DFT results

Within MACE-MPA-0 (machine-learned potential), Ti2Zr2N3 (C2/m) is found to have a formation energy from the elements of -1.53 eV/atom.

Mg₃Zn₃S₄Te₂ (P3m1, No. 156) was studied in MS0, where its formation energy from the elements equals -0.90 eV/atom.

Within r2SCAN meta-GGA, Ti₂WAl₉ (Fmmm, No. 69) is found to have a formation energy from the elements of -0.38 eV/atom.

MgTa₂O₆ (C2/m, No. 12) was studied in vdW-DF2, where its formation energy from the elements equals -3.21 eV/atom.

Within DFT-LDA, Cd₂Mg₂SSe₃ (P3m1, No. 156) (remark: doubtful: it includes the strain energy of another functional's geometry) is found to have a formation energy from the elements of -0.91 eV/atom.

Within PET-OMat-S (machine-learned potential), Rh₃Mg₂In (P4/mmm, No. 123) is found to have a formation energy from the elements of -0.47 eV/atom.

Within optB86b-vdW, NiCo₅ (P2/m, No. 10) (remark: doubtful: it includes the strain energy of another functional's geometry) is found to have a formation energy from the elements of 0.02 eV/atom.

Within HSE06 hybrid DFT, TaMoW₈ (P1̄, No. 2) is found to have a formation energy from the elements of -0.05 eV/atom.